Computed values

Im-3m K(110) on Fm-3m CdF2(111), fit 3 by r2SCAN+rVV10 → minimum interfacial distance 2.49 Å, potential step due to the interface dipole -1.88 eV
antifluorite K2Te(111) on top of hexagonal perovskite Ba5Ta4O15(0001) by r2SCAN+rVV10 with HSE06 band edges → hole barrier from the film into the substrate 2.69 eV, electron barrier from the substrate into the film 1.13 eV
Im-3m Mo(111) on P21/m PbTi3O7(001) by r2SCAN+rVV10 with HSE06 band edges (remark: this method failed a lab check: a barrier's change between two metals on one substrate) → n-type barrier height 0.476 eV, p-type barrier height 2.81 eV
CaHf electrode on a-ZrO2 by r2SCAN (remark: a learned potential made the glass; this method failed a lab check: effective work function on HfO₂) → Φm,eff 3.53 eV